DFT results

At the r2SCAN+rVV10 level, the V(Te) (q = 0) defect in monoclinic ordered GeTe0.5Se0.5 in Pm, No. 6 shows a change of the net moment by a vacancy of 0.00 μB. According to r2SCAN, the V(O) (q = 0) defect in orthorhombic scandium tantalum oxide ScTaO4 in Cmmm, No. 65 has a change of the net moment by a vacancy of 0.49 μB. According to r2SCAN, a neutral C vacancy in HfTa2C3 in Immm has a change of the net moment by a vacancy of 0.00 μB. At the r2SCAN level, a neutral Ta vacancy in NaTaN2 in R-3m shows a change of the net moment by a vacancy of 1 μB. According to r2SCAN+U, the V(Ni) (q = 0) defect in orthorhombic Ni5ZrO10B2 in Pmc2_1, No. 26 has a change of the net moment by a vacancy of 0.00 μB. At the r2SCAN+rVV10 level, the V(Bi) (q = 0) defect in telluronevskite (Bi3TeSe2) shows a change of the net moment by a vacancy of 0.00 μB. At the r2SCAN level, the V(Ho) (q = 0) defect in hexagonal intermetallic HoPtSn in P-62m, No. 189 (remark: 4f moments left out) shows a change of the net moment by a vacancy of 0.00 μB. At the r2SCAN level, the V(Sn) (q = 0) defect in monoclinic intermetallic Nd3Pd5Sn5 in C2/m, No. 12 (remark: 4f moments left out) shows a change of the net moment by a vacancy of 0.00 μB. At the r2SCAN+rVV10 level, the V(Ga) (q = 0) defect in orthorhombic GaLiSe2 shows a change of the net moment by a vacancy of 1 μB. According to r2SCAN, the V(Ni) (q = 0) defect in hexagonal calcium nickel germanide CaNi2Ge in P6_3/mmc, No. 194 has a change of the net moment by a vacancy of 0.00 μB. At the r2SCAN level, the V(C) (q = 0) defect in cubic zirconium tantalum carbide ZrTa3C4 in Pm-3m, No. 221 shows a change of the net moment by a vacancy of 0.00 μB. At the r2SCAN level, the V(N) (q = 0) defect in monoclinic yttrium zirconium nitride Y2Zr2N3 in C2/m, No. 12 shows a change of the net moment by a vacancy of 0.00 μB. At the r2SCAN+U level, the V(Ni) (q = 0) defect in triclinic sodium nickel oxide Na4Ni5O10 in P-1, No. 2 shows a change of the net moment by a vacancy of 0.00 μB. According to r2SCAN+rVV10, the V(Sn) (q = 0) defect in tetragonal intermetallic BaAg6Sn2 in P4/mmm, No. 123 has a change of the net moment by a vacancy of 0.00 μB. According to r2SCAN, the V(O) (q = 0) defect in monoclinic sodium hafnium oxide Na2HfO3 in C2/m, No. 12 has a change of the net moment by a vacancy of 0.00 μB. At the r2SCAN level, a neutral Ag vacancy in AgPtAsS2 in Cmc21 shows a change of the net moment by a vacancy of 0.00 μB.